{"formula": "Nb(110) with its terrace covered by 4.9 Cl per nm²", "case": "etch step *NbO + *Cl → NbOCl(g) (the Nb is an adatom, and takes Cl from the terrace), 1.23 nm² surface cell", "xc": "RPBE//r²SCAN+rVV10", "remark": "not checked against measurements; the open-shell product is less sure; the saddle may be that of another motion", "overall activation energy with desorption included, taken as the largest climb from any state to a later one [eV]": 3.72}